Calculated properties

ZnO, S–vacancy defect pair (S$_{O}$–V$_{Zn}$), charge -1, spin 1/2, about Cs symmetry, nucleus: Zn with 3 O at 1.95 to 1.96 Å and 1 S at 2.30 Å, 2.3 Å from the atom with the most spin, mean of 2 alike by DD-PBE0 on HSE06 geometries (remark: this charge is never the stable one; the isotropic part lacks core polarization) → isotropic hyperfine coupling constant of ⁶⁷Zn -7.45 MHz, ⁶⁷Zn anisotropic hyperfine constant b (A∥ = a + 2b) 2.24 MHz